First-principles data

Q: What does r²SCAN+D3(BJ)-ATM give for a neutral native titanium interstitial (Tiᵢ) in hexagonal AlCuTi₆ [P-6m2] (calculated in a cell of 24 atoms)?
A: The electronic density of states near the Fermi level (within about 0.4 eV) is 1.075 states/eV per atom.

Q: What does HSE06 hybrid DFT give for rhombohedral AlGa₂Rh₄Y [R-3m]?
A: The electronic density of states near the Fermi level (within about 0.4 eV) is 0.204 states/eV per atom.

Task: estimate the r²SCAN-L result for PtAgHg3Cu3 [Pmmm].
Answer: electronic density of states near the Fermi level (within about 0.4 eV) 0.313 states/eV per atom

Task: estimate the HSE06 hybrid DFT result for orthorhombic CuPt₃Ca₂As₄ [C222].
Answer: electronic density of states near the Fermi level (within about 0.4 eV) 0.266 states/eV per atom

Q: What does DFT-LDA give for silicon at the copper position (Si(Cu)) in beta-CuPd (6.25% Si doping)?
A: The electronic density of states near the Fermi level (within about 0.4 eV) is 0.647 states/eV per atom.

Q: What does r2SCAN meta-GGA give for a neutral indium antisite on the tellurium site (In(Te)) in hexagonal In₃Y₁₀Te₃ [P-62m] (calculated in a cell of 32 atoms)?
A: The electronic density of states near the Fermi level (within about 0.4 eV) is 0.719 states/eV per atom.

Task: estimate the r2SCAN meta-GGA result for PdNi6 [R-3m].
Answer: electronic density of states near the Fermi level (within about 0.4 eV) 1.195 states/eV per atom, electron spin polarization in an energy window around EF -74.50 % and maximum local spin moment 0.802 Bohr magnetons

Q: What does AM05 give for zirconium at the hafnium position (Zr(Hf)) in orthorhombic Nb₂HfP [Cmcm] (site fraction 1/6)?
A: The electronic density of states near the Fermi level (within about 0.4 eV) is 0.526 states/eV per atom.

Task: estimate the r²SCAN-L result for a neutral Hf vacancy in V2HfTa2C5 [R3m] (40-atom cell).
Answer: electronic density of states near the Fermi level (within about 0.4 eV) 0.340 states/eV per atom

Q: What does r²SCAN-L give for a neutral vacant ruthenium site (Va(Ru)) in orthorhombic RuMgAs [Pnma] (calculated in a cell of 24 atoms)?
A: The electronic density of states near the Fermi level (within about 0.4 eV) is 0.442 states/eV per atom.

Task: estimate the r2SCAN meta-GGA result for indium at the zinc position (In(Zn)) (next to 4 Ir and 6 Zn) in monoclinic Zn₈Ir₄La [C2/m] (site fraction 1/16).
Answer: electronic density of states near the Fermi level (within about 0.4 eV) 0.405 states/eV per atom

Q: What does r2SCAN meta-GGA give for a neutral vacant platinum site (Va(Pt)) (next to 6 Ir and 6 Pt) in tetragonal Pt₅Ir₄ [I4/mmm] (calculated in a cell of 27 atoms)?
A: The electronic density of states near the Fermi level (within about 0.4 eV) is 1.248 states/eV per atom.